First-principles data

Ba5AsI5 in C2/m was studied in r2SCAN+rVV10, where its As-site Vzz equals 5.18 ×10²¹ V/m², its EFG asymmetry (As) equals 0.38, its magnitude of e²qQ/h at the As site equals 38.9 MHz and its frequency of the uppermost As NQR line equals 19.9 MHz.

Within DFT (r2SCAN), the Hf-Nb compound HfNb8 in C2/m, no. 12 is found to have a Hf-site Vzz of -4.06 ×10²¹ V/m², an EFG asymmetry (Hf) of 0.82, a magnitude of e²qQ/h at the Hf site of 331 MHz and a frequency of the uppermost Hf NQR line of 65.9 MHz.

the rubidium lithium protactinium bromide RbLiPaBr6 in P-31c, no. 163 was studied in r2SCAN+rVV10, where its Rb-site Vzz equals -1.41 ×10²¹ V/m², its EFG asymmetry (Rb) equals 0.00, its magnitude of e²qQ/h at the Rb site equals 4.55 MHz, its frequency of the uppermost Rb NQR line equals 2.27 MHz, its Li-site Vzz equals -0.009 ×10²¹ V/m² and its EFG asymmetry (Li) equals 0.00.

V2C in Pnma was studied in DFT (r2SCAN), where its C-site Vzz equals -0.32 ×10²¹ V/m² and its EFG asymmetry (C) equals 0.69.

the Eu-Pd-Cu compound EuPd2Cu3 in P6/mmm, no. 191 was studied in DFT (r2SCAN), where its Eu-site Vzz equals 12.0 ×10²¹ V/m², its EFG asymmetry (Eu) equals 0.00, its magnitude of e²qQ/h at the Eu site equals 261 MHz, its frequency of the uppermost Eu NQR line equals 78.4 MHz, its Pd-site Vzz equals -6.94 ×10²¹ V/m² and its EFG asymmetry (Pd) equals 0.00.

Within r2SCAN+rVV10, the potassium silver yttrium bromide KAg2YBr6 in R3, no. 146 is found to have a K-site Vzz of 0.57 ×10²¹ V/m², an EFG asymmetry (K) of 0.00, a magnitude of e²qQ/h at the K site of 0.830 MHz, a frequency of the uppermost K NQR line of 0.415 MHz, an Y-site Vzz of -0.152 ×10²¹ V/m² and an EFG asymmetry (Y) of 0.00.

MgPd7As2 in I4/mmm was studied in DFT (r2SCAN), where its Mg-site Vzz equals -0.09 ×10²¹ V/m², its EFG asymmetry (Mg) equals 0.00, its magnitude of e²qQ/h at the Mg site equals 0.428 MHz, its frequency of the uppermost Mg NQR line equals 0.128 MHz, its As-site Vzz equals -1.81 ×10²¹ V/m² and its EFG asymmetry (As) equals 0.00.

Y(ClO4)3 in P63/m was studied in DFT (r2SCAN), where its Y-site Vzz equals -5.93 ×10²¹ V/m², its EFG asymmetry (Y) equals 0.00, its Cl-site Vzz equals -3.21 ×10²¹ V/m², its EFG asymmetry (Cl) equals 0.38, its magnitude of e²qQ/h at the Cl site equals 6.35 MHz and its frequency of the uppermost Cl NQR line equals 3.25 MHz.

Rb2UBr4Cl2 in C2/m was studied in r2SCAN+U, where its Rb-site Vzz equals -1.28 ×10²¹ V/m², its EFG asymmetry (Rb) equals 0.11, its magnitude of e²qQ/h at the Rb site equals 4.14 MHz, its frequency of the uppermost Rb NQR line equals 2.07 MHz, its Br-site Vzz equals 7.91 ×10²¹ V/m² and its EFG asymmetry (Br) equals 0.37.

Within r2SCAN+rVV10, Rb6GeBr8 in R-3, no. 148 is found to have a Rb-site Vzz of 1.66 ×10²¹ V/m², an EFG asymmetry (Rb) of 0.81, a magnitude of e²qQ/h at the Rb site of 5.36 MHz, a frequency of the uppermost Rb NQR line of 2.96 MHz, a Ge-site Vzz of 0.28 ×10²¹ V/m² and an EFG asymmetry (Ge) of 0.00.

Within DFT (r2SCAN), the lanthanum nickel copper silicide La2Ni3CuSi4 in P-4m2, no. 115 is found to have a La-site Vzz of 5.09 ×10²¹ V/m², an EFG asymmetry (La) of 0.31, a magnitude of e²qQ/h at the La site of 25.3 MHz, a frequency of the uppermost La NQR line of 5.38 MHz, a Cu-site Vzz of -0.31 ×10²¹ V/m² and an EFG asymmetry (Cu) of 0.00.

the Mg-Ag-Al compound Mg3Ag4Al in I4/mmm, no. 139 was studied in DFT (r2SCAN), where its Ag-site Vzz equals 1.49 ×10²¹ V/m², its EFG asymmetry (Ag) equals 0.93, its Al-site Vzz equals 0.27 ×10²¹ V/m², its EFG asymmetry (Al) equals 0.00, its magnitude of e²qQ/h at the Al site equals 0.960 MHz and its frequency of the uppermost Al NQR line equals 0.288 MHz.